First-principles data

At the MACE-MPA-0 (machine-learned potential) level, BaHOCl (P6_3mc) shows a volume of 23.2 Å³ per atom.